clean (10-10)-oriented GaN surface, surface Ga atom (bonded to 3 N, and to N of the adsorbate; 0.1 Å below the adsorbate-free surface's top heavy atom) beside reacted NF3 (split into N2 (with N from the slab, on Ga) and 3 × F (on Ga)), adsorbed at a surface density of 1.01 × 10¹⁴ per cm² | PBEsol ΔSCF on r2SCAN+rVV10 geometries (remark: its lab check passed, but had no case like this; its calibration, in a metal, may not carry over; other products may be lower) | Ga 2p3/2 core-level binding energy (CLBE, from the surface's pre-adsorption vacuum level, aligned to one measured peak) 1122.60 eV
bare β-Ga2O3(010), surface Ga atom (bonded to 3 O, and to Cl of the adsorbate; level with the adsorbate-free surface's top heavy atom) beside reacted Cl2 (split into Cl (on O) and Cl (on Ga)), coverage 0.73 per nm² | HSE06 ΔSCF on r2SCAN+rVV10 geometries (remark: its lab check passed, but had no case like this; the surface is metastable, as it has a lower form; its calibration, in a metal, may not carry over; other products may be lower) | Ga 2p3/2 core-level binding energy (CLBE, from the surface's pre-adsorption vacuum level, aligned to one measured peak) 1124.27 eV